Calculations on interstitial O near the interface of SiO2 on the polar faces of 4H-SiC (7.2 Å into the 4H-SiC from interface 1, the Si face, (0001), of 4H-SiC against SiO2, bonded to 1 C + 2 Si at charge +2, bonded to 4 Si at charge -2) with DFT-HSE06 (remark: one site in one model; one charge is only metastable; its depth differs with its charge; this method missed its lab check) yield a trap energy E_T − E_V for the +2/+1 transition, with E_V of 4H-SiC of -0.18 eV, an E_C − ε(+2/+1) of 4H-SiC of 3.32 eV, a defect level (+2/+1) above E_V of a-SiO2 of 1.88 eV and a (+2/+1) charge transition level below the CBM of amorphous SiO2 of 5.59 eV.